DFT results

CsBiSTe in R3m, neutral Te-site vacancy (VTe), 28-atom cell, from the pure elements
functional: BLYP+D3
remark: doubtful: it includes the strain energy of another functional's geometry
energy of formation: 2.17 eV

Zr7TiO4 in P3m1
functional: DFT-r2SCAN
mean density of states in a window of roughly ±0.4 eV centred on E_F: 0.341 states/eV per atom
alloy formation enthalpy from the P-3m1 parent compounds Ti2O and Zr2O: 24.38 meV/atom

Co3Sn4 in R-3m, neutral Sn-site vacancy (VSn) (6-fold site), 28-atom cell
functional: DFT-r2SCAN
mean density of states in a window of roughly ±0.4 eV centred on E_F: 0.649 states/eV per atom
near-E_F spin polarization: -35.19 %
net spin magnetization integrated over the cell: 10.72 Bohr magnetons
largest local magnetic moment (spin contribution): 1.506 Bohr magnetons

NbNi2Zn3 in P4/mmm, Al-on-Ni substitution (AlNi), 1 in 8
functional: DFT-HSE06
mean density of states in a window of roughly ±0.4 eV centred on E_F: 0.386 states/eV per atom

Ti2BN in Cmcm
functional: HSE12s
theoretical bandgap energy: 0.00 eV

Mg5Rh4In (110) surface in P4/mmm, 6.6 Å film
functional: PET-OMat-S (machine-learned potential)
surface energy: 1.27 J/m²

PdAl2 in Fm-3m, Mo substituting for Al, 1 in 32
functional: MS1
remark: doubtful: it includes the strain energy of another functional's geometry
energy of substitution: 2.82 eV

GaNbO4 in I-4, Zr substituting for Nb, 1 in 4
functional: DFT-r2SCAN
net spin magnetization integrated over the cell: 1.001 Bohr magnetons
largest local magnetic moment (spin contribution): 0.191 Bohr magnetons